Calculated properties

crystal & symmetry & case & functional & remark & result & experiment \\
\hline
InB3SbAs3 & P1, #1 & - & r2SCAN & - & crystallographic density D_x 5.658 g cm⁻³; mean NN distance 2.177 angstrom; lattice parameter a 6.421 angstrom; b 7.327 angstrom; length of lattice vector c 7.468 angstrom; B-site bond length averaged over the 4 nearest neighbours 2.203 angstrom & - \\
Ag3CrTe4 & P-43m, #215 & - & PBEsol & - & crystallographic density D_x 5.817 g cm⁻³; mean NN distance 2.623 angstrom; lattice parameter a 6.324 angstrom; Te-site bond length averaged over the 4 nearest neighbours 2.663 angstrom & - \\
Pb3S4 & Pbam, #55 & - & r2SCAN & - & crystallographic density D_x 6.569 g cm⁻³; mean NN distance 2.705 angstrom; lattice parameter a 7.943 angstrom; b 11.70 angstrom; length of lattice vector c 4.079 angstrom; mean radius of the first coordination shell around the sulfur site 2.895 angstrom & - \\
Sn2Pt3S5Se5 & P3m1 & - & r2SCAN+D3(BJ) & - & crystallographic density D_x 7.077 g cm⁻³; mean NN distance 2.523 angstrom; lattice parameter a 3.677 angstrom; length of lattice vector c 27.61 angstrom; Sn-site bond length averaged over the 6 nearest neighbours 2.624 angstrom & - \\
Zr2OF5 & I4/mmm, #139 & - & r2SCAN & - & crystallographic density D_x 3.386 g cm⁻³; mean NN distance 2.046 angstrom; lattice parameter a 5.925 angstrom; length of lattice vector c 8.197 angstrom; Zr-site bond length averaged over the 6 nearest neighbours 2.082 angstrom & - \\
Al4Ni2AgIr & R-3m, #166 & - & r2SCAN & - & crystallographic density D_x 8.218 g cm⁻³; mean NN distance 2.517 angstrom; lattice parameter a 4.212 angstrom; length of lattice vector c 20.73 angstrom; Ag-site bond length averaged over the 8 nearest neighbours 2.616 angstrom & - \\
Ir6AgNi & P4/mmm, #123 & - & r2SCAN & - & crystallographic density D_x 19.26 g cm⁻³; mean NN distance 2.676 angstrom; lattice parameter a 3.845 angstrom; length of lattice vector c 7.696 angstrom; Ni-site bond length averaged over the 12 nearest neighbours 2.681 angstrom & - \\
SnIn2Nb5 & I4/mmm, #139 & - & r2SCAN & - & crystallographic density D_x 8.847 g cm⁻³; mean NN distance 2.907 angstrom; lattice parameter a 4.111 angstrom; length of lattice vector c 18.05 angstrom; Nb-site bond length averaged over the 12 nearest neighbours 3.002 angstrom & - \\
Mg4MnSe4Te & I-4 & - & HSE06 & - & crystallographic density D_x 3.580 g cm⁻³; mean NN distance 2.598 angstrom; lattice parameter a 9.559 angstrom; length of lattice vector c 6.048 angstrom; Mg-site bond length averaged over the 4 nearest neighbours 2.631 angstrom & - \\
Ga2Sr3O6 & R-3c, #167 & - & r2SCAN & - & crystallographic density D_x 4.827 g cm⁻³; mean NN distance 1.974 angstrom; lattice parameter a 9.872 angstrom; length of lattice vector c 12.19 angstrom; Ga-site bond length averaged over the 3 nearest neighbours 1.782 angstrom & - \\
chalcopyrite GaAgS2 & - & +3.6% biaxial strain in the (100) plane & r2SCAN & - & crystallographic density D_x 4.572 g cm⁻³; mean NN distance 2.366 angstrom; distance from S to its farthest first-shell neighbor 2.582 angstrom; (100) out-of-plane strain -4.851 % & unstrained GaAgS2 (chalcopyrite, I-42d): density = 4.72 g/cm³ (X-ray) \\
GeBiSbSe4 & Pm & Pm order with 56% unlike pairs & r2SCAN+rVV10 & - & crystallographic density D_x 6.380 g cm⁻³; mean NN distance 2.745 angstrom; lattice parameter a 6.978 angstrom; b 4.029 angstrom; length of lattice vector c 13.53 angstrom; β (conventional cell) 100.1 deg & - \\
YC12 & Fm-3m, #225 & - & r2SCAN & - & crystallographic density D_x 4.126 g cm⁻³; mean NN distance 1.565 angstrom; lattice parameter a 7.212 angstrom; C-site bond length averaged over the 5 nearest neighbours 1.745 angstrom & - \\
AuZnAs & P63mc & - & PBEsol & - & crystallographic density D_x 9.309 g cm⁻³; mean NN distance 2.477 angstrom; lattice parameter a 4.393 angstrom; length of lattice vector c 7.200 angstrom; Au-site bond length averaged over the 6 nearest neighbours 2.606 angstrom & - \\
Pt9ScMg2 & R-3m, #166 & - & PBEsol & - & crystallographic density D_x 15.01 g cm⁻³; mean NN distance 2.702 angstrom; lattice parameter a 5.208 angstrom; length of lattice vector c 26.13 angstrom; mean radius of the first coordination shell around the platinum site 2.643 angstrom & - \\
Zr3S2Se2Te2 & P3m1, #156 & P3m1 order with 18% unlike pairs & r2SCAN+D3(BJ) & - & crystallographic density D_x 5.123 g cm⁻³; mean NN distance 2.716 angstrom; lattice parameter a 3.714 angstrom; length of lattice vector c 40.74 angstrom & - \\
Al3CoNi2 & P4/mmm, #123 & - & PBEsol & - & crystallographic density D_x 6.150 g cm⁻³; mean NN distance 2.465 angstrom; lattice parameter a 2.826 angstrom; length of lattice vector c 8.697 angstrom; Ni-site bond length averaged over the 14 nearest neighbours 2.638 angstrom & - \\
V2WO6 & C2, #5 & - & PBEsol & not the ground state & crystallographic density D_x 3.528 g cm⁻³; mean NN distance 1.788 angstrom; lattice parameter a 9.814 angstrom; b 5.681 angstrom; length of lattice vector c 6.444 angstrom; β (conventional cell) 90.19 deg & V2WO6 (P42/mnm): density = 6560 kg/m³ \\
CuSrBaP2 & Cmc21, #36 & - & r2SCAN & - & crystallographic density D_x 4.276 g cm⁻³; mean NN distance 2.638 angstrom; lattice parameter a 4.141 angstrom; b 17.63 angstrom; length of lattice vector c 7.458 angstrom; Cu-site bond length averaged over the 4 nearest neighbours 2.553 angstrom & - \\
C5Cl3BrOS & P21/c & - & HSE06+D3 & - & crystallographic density D_x 2.070 g cm⁻³; mean NN distance 1.507 angstrom; lattice parameter a 4.140 angstrom; b 12.22 angstrom; length of lattice vector c 18.95 angstrom; β (conventional cell) 99.75 deg & - \\
Ru3Zr3Si2Ge & P-62m, #189 & P-62m order with 42% unlike pairs & r2SCAN & - & crystallographic density D_x 8.109 g cm⁻³; mean NN distance 2.582 angstrom; lattice parameter a 6.734 angstrom; length of lattice vector c 7.359 angstrom & - \\
C10H12As2O4 & P-1, #2 & - & r2SCAN+D3(BJ) & - & crystallographic density D_x 1.914 g cm⁻³; mean NN distance 1.234 angstrom; lattice parameter a 5.665 angstrom; b 6.582 angstrom; As-site bond length averaged over the 2 nearest neighbours 1.511 angstrom & - \\
HfAu3NaTe4 & P-43m, #215 & +2.4% biaxial strain in the (001) plane & HSE06 & - & crystallographic density D_x 7.528 g cm⁻³; mean NN distance 2.784 angstrom; shortest Te–neighbor distance in the first coordination shell 2.722 angstrom; distance from Te to its farthest first-shell neighbor 2.996 angstrom; (001) out-of-plane strain -2.508 % & - \\
Zn2AlSbO6 & R3, #146 & - & PBEsol & - & crystallographic density D_x 6.155 g cm⁻³; mean NN distance 1.942 angstrom; lattice parameter a 5.112 angstrom; length of lattice vector c 13.43 angstrom; Al-site bond length averaged over the 6 nearest neighbours 1.929 angstrom & - \\